Computed values

[optB86b-vdW on r²SCAN geometries] W2N (I41/amd), Ti on W's site (remark: not checked against measurements; the host's order may not be its lowest): solution energy (against bulk Ti and bulk W) = -2.59 eV
[r²SCAN+rVV10//PBE0-D3(BJ)] the gas-phase reaction Al(N(CH3)2)3 → AlH(N(CH3)2)2 + CH3NCH2 (remark: the same calculation in ωB97M-V missed its lab check on main-group barriers; the saddle lies below the separated products): activation enthalpy at 298 K (one step) = 165.1 kJ/mol
[PBEsol] LaGaO3 in its perovskite form, stress-free Pnma structure (remark: not checked against measurements): lowest zone-center optical phonon (20-atom cell, no LO-TO splitting) = 77 cm-1, highest zone-center optical phonon (20-atom cell, no LO-TO splitting) = 680 cm-1
[LC-ωPBE-D3(BJ)/SMD//B3LYP-D4] the aqueous cleavage of the Ge-H bond of GeH(GeH3)2-H (a cluster model of germanium) by water, 6 further explicit waters, in pure water, direct path with no adduct (remark: this method missed its lab check; ωB97M-V's barriers for Ge and SiGe are far above those from measured etch rates): Gibbs energy barrier at 25 °C (largest rise from the reactants or any minimum reached first) = 190.4 kJ/mol, log10 of the Eyring rate per bond in s⁻¹ (25 °C, in pure water) = -20.6
[PBEsol ΔSCF on r²SCAN+rVV10 geometries] pristine TiN(100), O atom (bonded to C, and to Ti of the surface; one of 2 alike) of intact adsorbed CO2, adsorbed at an areal density of 0.86/nm² (remark: its lab check passed, but had no case like this): core-level O 1s binding energy (from the Fermi level, calibrated to one measured line) = 531.45 eV
[vdW-DF2] NH3/Ti(0001), clean surface, intact molecule, surface coverage 0.84 nm^-2 (remark: the same calculation in r2SCAN+rVV10 missed its lab check): adsorption energy (negative if bound) = -1.05 eV
[B2GP-PLYP-D3(BJ)//ωB97X-D3(BJ)] gas-phase dissociation IMe → C5H7N2 (SMILES [CH2]n1[c-][n+](C)cc1) + H, parent molecule: 1,3-dimethylimidazol-2-ylidene (remark: not checked against measurements): bond dissociation energy at 0 K = 3.97 eV
[LDA] Hf0.5Zr0.5O2:Sb (Pca2₁, 18.8% cation-site substitution, 4.69% of O sites vacant for charge balance), fully relaxed (zero stress), one Hf13Zr13Sb6O61 SQS realization, single ferroelectric domain, Voigt axes 1 ∥ long lattice vector and 3 ∥ P counted from fluorite (remark: not checked against measurements): elastic constant C11 = 309 GPa, elastic constant C22 = 310 GPa, elastic constant C33 = 315 GPa, elastic constant C23 = 117 GPa, elastic constant C13 = 101 GPa, elastic constant C12 = 123 GPa
[HSE06] wurtzite Al0.83Sc0.17N with Y on 4.17% of the cation sites, stress-free, one quasi-random Al38Sc8Y2N48 cell (remark: not checked against measurements): lattice constant a = 3.210 Å, lattice constant c = 5.028 Å
[HSE06 on r²SCAN geometries] a-In–Ga–Zn–O with cation ratio In:Ga:Zn = 2:1:1, O atom (bonded to 1 In, 1 Ga and 2 Zn at 1.88 to 2.37 Å), defect-free, melt-quenched sample 6 (remark: such values missed their lab check; a learned potential made the glass): quadrupole coupling C_Q of ¹⁷O = 2.88 MHz
[r²SCAN on HSE06 geometries] monoclinic HfO2 (P21/c), Au on Hf's site, charge +2, spin 1/2, about C1 symmetry: net spin on all the Au atoms = 0.00 electrons, net spin on all the Hf atoms = -0.03 electrons, net spin on all the O atoms = 1.04 electrons
[ωB97M-V//r²SCAN+rVV10 with a CCSD(T) cluster correction] amorphous SiO2 with 4.1×10¹⁴ F atoms/cm², ligand transfer F* + SiCl4 → Cl* + SiFCl3, which hands Cl to a top Si atom (originally bonded to 3 O and 1 F), A = 1.45 nm² per surface cell (remark: r2SCAN+rVV10 missed its lab check on barriers; one patch of a glass that a learned potential made): activation barrier (from the adsorbed state) = 2.36 eV, transition-state energy (relative to the separated reactants) = 1.81 eV, reverse barrier (from the adsorbed products) = 1.98 eV, overall barrier (largest rise from any state to a later one, desorption included) = 2.36 eV